Computed values

RuLiRb₂Br₆ (C2/m)
functional: r²SCAN+rVV10 shifted to the HSE06 gap
index of refraction at 589 nm almost perpendicular to the ab-plane: 2.03
589 nm refractive index along an indicatrix axis inclined at 4° to a: 2.09
n (E ∥ b, λ = 589 nm): 2.39

C₃H₈BrNPd (P2₁/c)
functional: r²SCAN+rVV10 shifted to the HSE06 gap
589 nm refractive index along an indicatrix axis inclined at 53° to a: 1.75
n (E ∥ b, λ = 589 nm): 1.84
index of refraction at 589 nm for light polarized 26° from the c-axis: 2.02

CdBa₂As₂ (Cmc2₁)
functional: r²SCAN+rVV10 shifted to the HSE06 gap
na(589 nm): 3.89
n (E ∥ b, λ = 589 nm): 3.62
refractive index along the c axis at 589 nm: 3.66

MgCu₂SiSeS₃ (Cm)
functional: r²SCAN shifted to the HSE06 gap
n (E ∥ b, λ = 589 nm): 2.54
589 nm refractive index along an indicatrix axis inclined at 15° to a: 2.56
index of refraction at 589 nm for light polarized 52° from the c-axis: 2.64